r2SCAN run on HoCoGe₂ (holmium cobalt germanide) (space group #63), (001) slab, outermost layer HoCoGe₂, subsurface HoCoGe₂ finished: surface energy σ = 1.22 J/m²
r2SCAN run on ε-Au₃In, (001) slab, outermost layer AuIn, subsurface 2 Au finished: surface energy σ = 0.64 J/m²
r2SCAN run on layered perovskite BaLa₂In₂O₇, (101) slab, outermost layer LaO₂, subsurface InO finished: surface energy σ = 1.66 J/m²
r2SCAN run on pyrite-type GeN₂ (space group #205), (110) slab, outermost layer N, subsurface Ge₂N₂ finished: surface energy σ = 2.74 J/m²
r2SCAN run on Cu5O2(AsO4)2 (space group P-1), (111) surface, ending in O over O finished: surface energy σ = 0.57 J/m²
r2SCAN run on Li₄NpO₅ (lithium neptunium oxide) (space group #87), (001) slab, outermost layer Li₄NpO₅, subsurface Li₄NpO₅ finished: surface energy σ = 0.65 J/m²
r2SCAN run on beta-Sn (space group I41/amd), (100) surface, ending in Sn over Sn finished: surface energy σ = 0.50 J/m²; vs measured: Sn (I41/amd): mean surface energy 0.685 J/m² (solid-vapour, at the melting point)
r2SCAN run on intermetallic FeNi₄ (space group #87), (110) slab, outermost layer Ni, subsurface Ni and Fe finished: surface energy σ = 2.67 J/m²
r2SCAN run on Na₂RuO₃ (sodium ruthenium oxide) (space group #15), (010) slab, outermost layer Na₃RuO₄, subsurface 2 O finished: surface energy σ = 1.19 J/m²
r2SCAN+rVV10 run on BaCa2Sb2 (space group P-3m1), (10-10) surface, ending in half a plane of Ba over CaSb finished: surface energy σ = 0.77 J/m²
r2SCAN+rVV10 run on AgMg₂AlSe₄ (silver magnesium aluminum selenide) (space group #121), (001) slab, outermost layer half a plane of Mg, subsurface 2 Se finished: surface energy σ = 0.75 J/m²
r2SCAN run on intermetallic Ca₃Ag₂Zn (space group #123), (103) slab, outermost layer Ca₃Ag₂Zn, subsurface Ca₃Ag₂Zn finished: surface energy σ = 0.68 J/m²
r2SCAN+rVV10 run on Bi₂AlSe₂BrCl₄ (space group #2), (010) slab, outermost layer Cl, subsurface half a plane of Br and Bi finished: surface energy σ = 0.34 J/m²
r2SCAN run on Ca₂GaRuO₆ (calcium gallium ruthenium oxide) (space group #14), (101̄) slab, outermost layer half a plane of O, subsurface half a plane of O and O finished: surface energy σ = 1.43 J/m²
r2SCAN+rVV10 run on intermetallic Ba₂ZnBi₂ (space group #72), (110) slab, outermost layer Ba, subsurface Bi finished: surface energy σ = 0.53 J/m²
r2SCAN+rVV10 run on La7GaBi2N2 (space group I4/mmm), (101) surface, ending in half a plane of Ga over La finished: surface energy σ = 0.97 J/m²
r2SCAN run on Sr₅Zr₃F₂₂ (strontium zirconium fluoride) (space group #18), (011) slab, outermost layer 2 F, subsurface F and F finished: surface energy σ = 0.52 J/m²
r2SCAN run on intermetallic FePd₃Pt₄ (space group #139), (101) slab, outermost layer half a plane of Fe, subsurface Pt finished: surface energy σ = 2.13 J/m²
r2SCAN run on intermetallic Sr₂PdAuIn₄ (space group #38), (100) slab, outermost layer half a plane of SrAu, subsurface In finished: surface energy σ = 0.90 J/m²
r2SCAN run on Cr₃N₂ (chromium nitride) (space group #167), (101̄0) slab, outermost layer Cr₃N₂, subsurface Cr₃N₂ finished: surface energy σ = 1.94 J/m²
r2SCAN run on intermetallic HfAu₄Zn (space group #12), (201̄) slab, outermost layer half a plane of Au₂Zn, subsurface Au finished: surface energy σ = 1.43 J/m²
r2SCAN run on grossite (calcium dialuminate), (001) slab, outermost layer 2 O, subsurface O finished: surface energy σ = 1.33 J/m²
r2SCAN+rVV10 run on BiAsTe₃ (space group #11), (101̄) slab, outermost layer 2 Te, subsurface As finished: surface energy σ = 0.21 J/m²
r2SCAN run on intermetallic Cu₇Ag (space group #65), (010) slab, outermost layer half a plane of CuAg, subsurface 2 Cu finished: surface energy σ = 1.59 J/m²